DFT results

With DFT (r2SCAN), we obtain for the neutral V_S defect (site 1 of 3) in a sheet of Pt2S3Se (36 atoms per supercell) (remark: doubtful) an EA of 5.02 eV.
Calculations on a slab cut parallel to the (001) plane of Sn2CaTe3 (t_film ≈ 13 Å, surface ∥ parent {110}_cubic, outermost Te → S) with HISS yield an EA of 4.23 eV.
With DFT-PBEsol, we obtain for the (110) surface of Al2O3 in C2/c (9.3 Å film) an EA of 4.02 eV. In the lab, Al2O3 (amorphous) shows an electron affinity of 3 eV.
Calculations on the CdCu2SiS2Se2 (110) surface in Fmm2 (5.5 Å thick) with BEEF-vdW yield an EA of 4.84 eV.